First-principles data

According to LDA on r2SCAN+rVV10 geometries, an unsupported (110) nanosheet comprising 8 cationic layers of orthorhombic Pca21-HfO2 (polar axis c, with 5 H2O taken up on each face per 36 Å² cell) (remark: not checked against measurements) has an energy relative to the bulk monoclinic (P21/c) phase and free H2O at 0 K of -409.1 meV per cation and an energy of the crystal that it was cut from relative to the bulk monoclinic (P21/c) phase of 48.6 meV per cation. According to LDA on r2SCAN+rVV10 geometries, an isolated slab with 6 metal-atom layers built from bulk P21/c ZrO2 in the (001) orientation (with 3 H2O taken up on each face per 27 Å² cell) (remark: not checked against measurements) has an energy relative to the bulk monoclinic (P21/c) phase and free H2O at 0 K of -296.9 meV per cation.